DFT results

bixbyite In2O3 (space group Ia-3), Os on In's site, in its lowest form at each charge
functional: HSE06 hybrid DFT
remark: an unsure charge correction; its two charges lie on unlike sites or axes; not checked against measurements
pressure coefficient of the transition level's height above the valence band (+3/+2): -24 meV/GPa
pressure coefficient of the transition level's depth below the conduction band (+3/+2): 61 meV/GPa

rhombohedral perovskite lanthanum aluminate, Mg_Al defect, in its lowest form at each charge
functional: HSE06 hybrid DFT
remark: rough, as the host's stress is far from linear; not checked against measurements
pressure coefficient of the transition level's height above the valence band (0/-1): -3 meV/GPa
pressure coefficient of the transition level's depth below the conduction band (0/-1): -6 meV/GPa

A-type lanthanum oxide, V_O–Hᵢ pair, in its lowest form at each charge
functional: HSE06 hybrid DFT
remark: the spin is unsure; an unsure charge correction; not checked against measurements
pressure coefficient of the transition level's height above the valence band (-2/-3): 38 meV/GPa
pressure coefficient of the transition level's depth below the conduction band (-2/-3): -33 meV/GPa